DFT results

When an H atom (of a hydroxyl; nearest O at 0.977 and 2.00 Å; its O has Ga at 1.88 Å (which has 4 O), In at 2.17 Å (5 O)) at interstitial H (charge +1; as a hydroxyl; nearest metals Ga at 2.3 Å, Zn at 2.5 Å, In at 2.6 Å, Ga at 2.8 Å and Zn at 3.4 Å) in low-density amorphous InGaZnO4 (5.24 g/cm³) is calculated with HSE06 on r2SCAN geometries (remark: such values missed their lab check, which had only other elements; a learned potential made the glass; includes a lasting rearrangement of the glass), the ²H quadrupole coupling constant C_Q is 0.261 MHz and the quadrupolar asymmetry is 0.10.
We ran HSE06 ΔSCF on r2SCAN geometries on interstitial N in alpha-quartz SiO2 (space group P3221) (charge +1, atom: Si with 3 O at 1.58 to 1.59 Å and 1 N at 1.88 Å, 1.9 Å from the defect) (remark: such values missed their lab check; the frozen core may make Si's shifts 10 to 20% too large) and found that its ΔBE(Si 2p) vs. defect-free bulk is 1.40 eV.